Simulation summary

formula; symmetry; case; method; remark; result
InAl3P4; P-43m; Ba on Al's site, an ordered alloy, with the pure elements as reservoirs; HSE06; not checked against measurements; "formation energy with Fermi level in mid gap 2.15 eV; most stable charge with Fermi level in mid gap -1 e; formation energy with Fermi level at valence band top (charge +2) 1.76 eV; formation energy with Fermi level at valence band top (charge 0) 2.43 eV; formation energy with Fermi level at valence band top (charge -1) 3.35 eV"
alpha-BeO; -; Na_Be defect, with the pure elements as reservoirs; HSE06; "a lower state may be missing; not checked against measurements"; "formation energy with Fermi level in mid gap 3.81 eV; most stable charge with Fermi level in mid gap -1 e; formation energy with Fermi level at valence band top (charge +1) 6.86 eV; formation energy with Fermi level at valence band top (charge 0) 7.50 eV; formation energy with Fermi level at valence band top (charge -1) 8.60 eV"
orthorhombic Sb2Se3; Pnma; Si on Se's site, on the 4c site with 3 Sb neighbours at a mean 2.87 Å, with the pure elements as reservoirs; HSE06; not checked against measurements; "formation energy with Fermi level in mid gap 1.80 eV; most stable charge with Fermi level in mid gap 2 e; formation energy with Fermi level at valence band top (charge +4) -0.83 eV; formation energy with Fermi level at valence band top (charge +2) 0.36 eV; formation energy with Fermi level at valence band top (charge 0) 1.89 eV; formation energy with Fermi level at valence band top (charge -2) 3.96 eV"
cubic Sc2O3; -; vanadium substitutional on Sc, on the 24d site with 6 O neighbours at a mean 2.12 Å, with the pure elements as reservoirs; rev-vdW-DF2 with HSE06 band edges; not checked against measurements; "formation energy with Fermi level in mid gap 3.60 eV; most stable charge with Fermi level in mid gap 1 e"
Zn3MgSe4; P-43m, cubic; Pd_i defect, an ordered alloy, with the pure elements as reservoirs; rev-vdW-DF2 with HSE06 band edges; "a lower state may be missing; not checked against measurements"; "formation energy with Fermi level in mid gap 1.33 eV; most stable charge with Fermi level in mid gap 0.00 e"
zinc-blende CdTe; -; Al_Cd defect, with the pure elements as reservoirs; HSE06; not checked against measurements; "formation energy with Fermi level in mid gap -0.09 eV; most stable charge with Fermi level in mid gap 1 e; formation energy with Fermi level at valence band top (charge +1) -0.88 eV"
1T-HfS2; P-3m1; Sr on Hf's site, with the pure elements as reservoirs; HSE06; "a hybrid suits this metal reservoir poorly; not checked against measurements"; "formation energy with Fermi level in mid gap 3.28 eV; most stable charge with Fermi level in mid gap -2 e; formation energy with Fermi level at valence band top (charge +2) 2.27 eV; formation energy with Fermi level at valence band top (charge 0) 3.47 eV; formation energy with Fermi level at valence band top (charge -2) 5.14 eV"
ZrSiO4; I4_1/amd, tetragonal; Cl_i defect, with the pure elements as reservoirs; r2SCAN with HSE06 band edges; "a lower state may be missing; not checked against measurements"; "formation energy with Fermi level in mid gap 5.34 eV; most stable charge with Fermi level in mid gap -1 e"
AlGa7As8; F-43m, cubic; Pt_Ga defect, an ordered alloy, on the 4a site with 4 As neighbours at a mean 2.46 Å, with the pure elements as reservoirs; rev-vdW-DF2 with HSE06 band edges; not checked against measurements; "formation energy with Fermi level in mid gap 1.67 eV; most stable charge with Fermi level in mid gap 0.00 e"
HfSiO4; I4_1/amd, tetragonal; W_Si defect, with the pure elements as reservoirs; rev-vdW-DF2 with HSE06 band edges; not checked against measurements; "formation energy with Fermi level in mid gap 5.63 eV; most stable charge with Fermi level in mid gap 1 e"
cristobalite-like GeSe2; I-42d, tetragonal; Cu_Ge defect, with the pure elements as reservoirs; r2SCAN+rVV10 with HSE06 band edges; not checked against measurements; "formation energy with Fermi level in mid gap 1.81 eV; most stable charge with Fermi level in mid gap -1 e"
HfZrO4; P21; Be on Hf's site, an ordered alloy, with the pure elements as reservoirs; HSE06; "a hybrid suits this metal reservoir poorly; not checked against measurements"; "formation energy with Fermi level in mid gap 5.60 eV; most stable charge with Fermi level in mid gap -2 e; formation energy with Fermi level at valence band top (charge 0) 8.13 eV; formation energy with Fermi level at valence band top (charge -2) 11.33 eV"
rock-salt PbSe; -; Mg_i defect, with the pure elements as reservoirs; HSE06; "a lower state may be missing; not checked against measurements"; "formation energy with Fermi level in mid gap -0.54 eV; most stable charge with Fermi level in mid gap 2 e; formation energy with Fermi level at valence band top (charge +2) -1.26 eV"
ZnMgSe2; P-4m2, tetragonal; Ta_i defect, an ordered alloy, with the pure elements as reservoirs; r2SCAN+rVV10 with HSE06 band edges; "a lower state may be missing; not checked against measurements"; "formation energy with Fermi level in mid gap 3.48 eV; most stable charge with Fermi level in mid gap 2 e"
tellurantimony (Sb2Te3); -; Br_Te defect, on the 3a site with 6 Sb neighbours at a mean 3.17 Å, with the pure elements as reservoirs; HSE06; "an unsure finite-size correction; not checked against measurements"; "formation energy with Fermi level in mid gap -0.37 eV; most stable charge with Fermi level in mid gap 1 e; formation energy with Fermi level at valence band top (charge +1) -0.61 eV"
Ga3AlP4; P-43m; Sc on Al's site, an ordered alloy, with the pure elements as reservoirs; HSE06; "a hybrid suits this metal reservoir poorly; not checked against measurements"; "formation energy with Fermi level in mid gap -0.10 eV; most stable charge with Fermi level in mid gap 0.00 e; formation energy with Fermi level at valence band top (charge 0) -0.10 eV"
Zn4SeS3; P-43m, cubic; Si_S defect, an ordered alloy, with the pure elements as reservoirs; HSE06; not checked against measurements; "formation energy with Fermi level in mid gap 4.77 eV; most stable charge with Fermi level in mid gap 0.00 e; formation energy with Fermi level at valence band top (charge +4) 2.01 eV; formation energy with Fermi level at valence band top (charge +2) 3.20 eV; formation energy with Fermi level at valence band top (charge 0) 4.77 eV; formation energy with Fermi level at valence band top (charge -1) 6.52 eV"
stibnite Sb2S3; Pnma; Te on S's site, on the 4c site with 3 Sb neighbours at a mean 2.63 Å, with the pure elements as reservoirs; r2SCAN+rVV10 with HSE06 band edges; "a lower state may be missing; not checked against measurements"; "formation energy with Fermi level in mid gap 0.60 eV; most stable charge with Fermi level in mid gap 0.00 e"
Al7InN8; Cm, monoclinic; Au_i defect, an ordered alloy, with the pure elements as reservoirs; r2SCAN with HSE06 band edges; "a lower state may be missing; not checked against measurements"; "formation energy with Fermi level in mid gap 6.16 eV; most stable charge with Fermi level in mid gap 1 e"
Al7BN8; Cm; Pb on Al's site, an ordered alloy, on the 4b site with 4 N neighbours at a mean 1.90 Å, with the pure elements as reservoirs; HSE06; not checked against measurements; "formation energy with Fermi level in mid gap 6.37 eV; most stable charge with Fermi level in mid gap 1 e; formation energy with Fermi level at valence band top (charge +1) 3.85 eV; formation energy with Fermi level at valence band top (charge 0) 7.04 eV; formation energy with Fermi level at valence band top (charge -1) 10.47 eV; formation energy with Fermi level at valence band top (charge -3) 20.39 eV"
Al4Sb3As; P-43m; Zn on Al's site, an ordered alloy, with the pure elements as reservoirs; r2SCAN+rVV10 with HSE06 band edges; not checked against measurements; "formation energy with Fermi level in mid gap 0.56 eV; most stable charge with Fermi level in mid gap -1 e"
Al2SbAs; P-4m2, tetragonal; In_Al defect, an ordered alloy, with the pure elements as reservoirs; rev-vdW-DF2 with HSE06 band edges; not checked against measurements; "formation energy with Fermi level in mid gap 0.56 eV; most stable charge with Fermi level in mid gap 0.00 e"
Zn7MgSe8; F-43m, cubic; Na_Mg defect, an ordered alloy, with the pure elements as reservoirs; rev-vdW-DF2 with HSE06 band edges; not checked against measurements; "formation energy with Fermi level in mid gap 1.68 eV; most stable charge with Fermi level in mid gap -1 e"
Al7GaN8; Cm, monoclinic; vanadium substitutional on Ga, an ordered alloy, with the pure elements as reservoirs; r2SCAN with HSE06 band edges; not checked against measurements; "formation energy with Fermi level in mid gap 0.12 eV; most stable charge with Fermi level in mid gap 0.00 e"